We ran HSE06 on oxygen vacancy (V_O) close to the interface between amorphous SiO₂ and amorphous InGaZnO₄ (model 2) (0.4 Å deep in a-SiO₂, measured from interface 1) (remark: one site in one model; one charge is only metastable; includes a wider rearrangement of the stack; this method missed its lab check) and found that its thermodynamic charge-state transition energy (0/-1) measured from the valence band top of amorphous InGaZnO₄ is 4.43 eV and its thermodynamic charge-state transition energy (0/-2) measured from the valence band top of amorphous InGaZnO₄ is 3.89 eV.